Calculated properties

With rev-vdW-DF2, we obtain for Co(iPr-amd)2 adsorbed on Si-terminated CoSi2(111) precovered with 2.0 N(CH3)2 per nm² (1.49 nm² cell, iPr-amd: N,N'-diisopropylacetamidinate) a sum of net atomic Bader charges over the adsorbate of 0.11 e, a change in work function due to adsorption of -0.33 eV and a wavenumber of the stiffest harmonic adsorbate mode of 3081 cm^-1.

Calculations on MoO₂Br₂ adsorbed on CH₃-precovered Mo(321) with 7.2 CH₃ per nm² (1.11 nm² cell) with rev-vdW-DF2 (remark: the layer rearranges into a higher form than its reference, and a lower one may exist; the search may have missed a lower arrangement of the layer) yield a sum of net atomic Bader charges over the adsorbate of -2.17 e, a change in work function due to adsorption of 0.73 eV and a wavenumber of the stiffest harmonic adsorbate mode of 569 cm^-1.

Calculations on octafluorocyclobutane adsorbed on GaN(0001), with OH on three in four of the top Ga atoms and H2O on the rest (coverage 0.95 per nm², intact) with r2SCAN+rVV10 (remark: the slab has an unscreened polarization field; the surface is metastable, as it has a lower form) yield an adsorbate charge state from Bader charge analysis (net charge, electron gain negative) of -0.03 e and a change in vacuum level on adsorption of 0.00 eV.

Calculations on WF₆ on the α-cristobalite SiO₂(101) facet with 4.9 Si–H bonds per nm² (coverage 0.61 per nm², intact) with r2SCAN+rVV10 yield an adsorbate charge state from Bader charge analysis (net charge, electron gain negative) of -0.02 e and a change in vacuum level on adsorption of 0.01 eV.

Calculations on TiCl₄/Al₃Ti(110) (Al termination, CH₃CH(CH₂)CH₃ precoverage 3.6 nm⁻²) (1.4 nm² cell) with rev-vdW-DF2 yield a sum of net atomic Bader charges over the adsorbate of -0.22 e, a change in work function due to adsorption of 0.45 eV and a wavenumber of the stiffest harmonic adsorbate mode of 474 cm^-1.

Calculations on CO2 adsorbed on Ru(10-15) precovered with 14.8 O per nm² (1.35 nm² cell) with rev-vdW-DF2 (remark: the search may have missed a lower arrangement of the layer) yield a sum of net atomic Bader charges over the adsorbate of 0.03 e, a change in work function due to adsorption of -0.37 eV and a wavenumber of the stiffest harmonic adsorbate mode of 2329 cm^-1.

Calculations on SiH3SiH2SiH2 adsorbed on Ru/Si-terminated CsCl-type RuSi(110) precovered with 6.2 CO per nm² (0.97 nm² cell) with rev-vdW-DF2 yield a sum of net atomic Bader charges over the adsorbate of 0.16 e, a change in work function due to adsorption of -0.44 eV and a wavenumber of the stiffest harmonic adsorbate mode of 2185 cm^-1.

Calculations on O adatom on O-precovered (5.9 per nm²), Si-terminated TaSi₂(10-12) (1.53 nm² cell) with rev-vdW-DF2 (remark: the surface itself rearranges) yield a sum of net atomic Bader charges over the adsorbate of -1.60 e, a change in work function due to adsorption of 0.16 eV and a wavenumber of the stiffest harmonic adsorbate mode of 777 cm^-1.

Calculations on Cu(hfac)(vtms) adsorbed on Al-terminated θ-CuAl2(001) precovered with 13.7 H per nm² (1.83 nm² cell, hfac: hexafluoroacetylacetonate, vtms: vinyltrimethylsilane, SiC5H12) with rev-vdW-DF2 (remark: the surface itself rearranges; the layer rearranges into a higher form than its reference, and a lower one may exist; it may split as it lands; may include a further rebuilding of the surface) yield a sum of net atomic Bader charges over the adsorbate of -2.44 e, a change in work function due to adsorption of -0.46 eV and a wavenumber of the stiffest harmonic adsorbate mode of 3103 cm^-1.

Calculations on WF6 adsorbed on bare rutile GeO2(110) (coverage 0.93 per nm², intact) with r2SCAN+rVV10 (remark: partly dissociated, with a bond stretched by over 18%) yield an adsorbate charge state from Bader charge analysis (net charge, electron gain negative) of -0.16 e and a change in vacuum level on adsorption of 0.29 eV.

Calculations on RuCl4 adsorbed on Al-terminated RuAl(100) precovered with 16.7 H per nm² (1.07 nm² cell) with rev-vdW-DF2 (remark: the layer rearranges into a higher form than its reference, and a lower one may exist; it may split as it lands) yield a sum of net atomic Bader charges over the adsorbate of -2.46 e, a change in work function due to adsorption of -0.12 eV and a wavenumber of the stiffest harmonic adsorbate mode of 268 cm^-1.

Calculations on acetylacetone (enol) adsorbed on chlorinated α-Al2O3(0001), with 5.1 terminal Cl and 5.1 bridging OH per nm² (coverage 0.73 per nm², intact) with r2SCAN+rVV10 yield an adsorbate charge state from Bader charge analysis (net charge, electron gain negative) of 0.01 e and a change in vacuum level on adsorption of -1.59 eV.

Calculations on aniline adsorbed on fluorinated bixbyite Y2O3(111), with 9.3 F per nm² (coverage 0.52 per nm², intact) with r2SCAN+rVV10 (remark: one of several forms of this termination) yield an adsorbate charge state from Bader charge analysis (net charge, electron gain negative) of 0.08 e and a change in vacuum level on adsorption of -0.40 eV.

With r2SCAN+rVV10, we obtain for ethanethiol on the bare IrO₂(110) surface (coverage 0.83 per nm², intact) (remark: the thin slab distorts; at best metastable, as a reacted form is lower in r2SCAN+rVV10) an adsorbate charge state from Bader charge analysis (net charge, electron gain negative) of 0.43 e and an adsorbate-induced work function change of -1.10 eV.

Calculations on adsorbed W(CO)₆ on Si(111):CH₃ with every surface Si site bearing one CH₃ (coverage 0.87 per nm², intact) with r2SCAN+rVV10 yield an adsorbate charge state from Bader charge analysis (net charge, electron gain negative) of -0.02 e and a change in vacuum level on adsorption of -0.02 eV.

With rev-vdW-DF2, we obtain for adsorbed HI on CoSi(100) (mixed Co/Si termination, I precoverage 6.0 nm⁻²) (1.17 nm² cell) a sum of net atomic Bader charges over the adsorbate of -0.04 e, a change in work function due to adsorption of 0.16 eV and a wavenumber of the stiffest harmonic adsorbate mode of 1871 cm^-1.

Calculations on adsorbed CHCCHCC on CoAl(110) (mixed Al/Co termination, O precoverage 6.6 nm⁻²) (0.91 nm² cell) with rev-vdW-DF2 (remark: the layer rearranges into a higher form than its reference, and a lower one may exist) yield a sum of net atomic Bader charges over the adsorbate of -2.17 e, a change in work function due to adsorption of -0.33 eV and a wavenumber of the stiffest harmonic adsorbate mode of 3030 cm^-1.

Calculations on SiH3SiH2SiH2 adsorbed on Si-terminated tetragonal WSi2(112) precovered with 18.5 W per nm² (1.24 nm² cell) with rev-vdW-DF2 (remark: an adsorbate has partly split; an adsorbed state may be short-lived; the layer is metastable) yield a sum of net atomic Bader charges over the adsorbate of -1.04 e, a change in work function due to adsorption of 0.18 eV and a wavenumber of the stiffest harmonic adsorbate mode of 2125 cm^-1.

Calculations on the MoF₅ adsorbate on the silicon-terminated (110) face of Mo₃Si already covered by 17.7 additional silicon atoms per square nanometer (1.35 nm² cell) with rev-vdW-DF2 (remark: the surface itself rearranges; the search may have missed a lower arrangement of the layer) yield a sum of net atomic Bader charges over the adsorbate of -2.53 e, a change in work function due to adsorption of 0.56 eV and a wavenumber of the stiffest harmonic adsorbate mode of 612 cm^-1.

With r2SCAN+rVV10, we obtain for EtOH adsorbed on AlN(0001), with three F for every four top Al atoms (coverage 1.00 per nm², intact) (remark: the slab has an unscreened polarization field; a bond of the surface opens) an adsorbate charge state from Bader charge analysis (net charge, electron gain negative) of 0.02 e and a change in vacuum level on adsorption of -0.34 eV.

With rev-vdW-DF2, we obtain for NiCl2 adsorbed on Al/Ni-terminated NiAl(110) precovered with 7.5 Cl per nm² (0.94 nm² cell) (remark: an adsorbed state may be short-lived) a sum of net atomic Bader charges over the adsorbate of -1.05 e, a change in work function due to adsorption of 0.45 eV and a wavenumber of the stiffest harmonic adsorbate mode of 407 cm^-1.

With rev-vdW-DF2, we obtain for adsorbed Al(CH₃)₂Cl on RhAl(110) (mixed Al/Rh termination, Cl precoverage 5.9 nm⁻²) (1.01 nm² cell) (remark: the layer rearranges into a higher form than its reference, and a lower one may exist; an adsorbed state may be short-lived) a sum of net atomic Bader charges over the adsorbate of 0.22 e, a change in work function due to adsorption of -0.29 eV and a wavenumber of the stiffest harmonic adsorbate mode of 3041 cm^-1.

With rev-vdW-DF2, we obtain for Rh(MeCp)(chd) adsorbed on Rh(111) precovered with 7.6 O per nm² (1.57 nm² cell, chd: 1,3-cyclohexadiene) (remark: includes a transfer of charge that depends on the cell, and is probably overstated; the layer has a lower arrangement that the search missed; the search may have missed a lower arrangement of the layer) a sum of net atomic Bader charges over the adsorbate of 0.54 e, a change in work function due to adsorption of -1.68 eV and a wavenumber of the stiffest harmonic adsorbate mode of 3152 cm^-1.

With r2SCAN+rVV10, we obtain for Zr(NEtMe)4 adsorbed on a free monolayer of WS2 (coverage 0.72 per nm², intact) an adsorbate charge state from Bader charge analysis (net charge, electron gain negative) of 0.03 e and a change in vacuum level on adsorption of -0.20 eV.